r2SCAN on r2SCAN+rVV10 geometries run on clean NiSi(010) surface (indexed in Pnma with b as the shortest axis), surface Ni atom (bonded to 4 Si, and to Cl of the adsorbate; 0.2 Å above the adsorbate-free surface's top heavy atom) beside reacted WCl6 (split into Cl4W (on Ni and Si) and 2 × Cl (on Si)), 0.89 nm⁻² coverage (remark: the thin slab distorts; the surface is metastable, as it has a lower form; other products may be lower) finished: ground-state Bader charge of Ni = -0.27 e, Q_Bader of Ni (final state, incl. core-hole charge) = 0.08 e
r2SCAN on r2SCAN+rVV10 geometries run on clean NiAl(110) surface, surface Ni atom (bonded to 6 Al and 4 Ni, and to Cl of the adsorbate; 0.2 Å below the adsorbate-free surface's top heavy atom; one of 2 alike) beside reacted SnCl4 (split into Cl3Sn (on Al and Ni) and Cl (on Al and Ni)), 1.08 nm⁻² coverage (remark: other products may be lower) finished: ground-state Bader charge of Ni = -1.34 e, Q_Bader of Ni (final state, incl. core-hole charge) = -0.59 e, max–min spread in initial-state Ni 2p3/2 chemical shifts among like atoms = 0.06 eV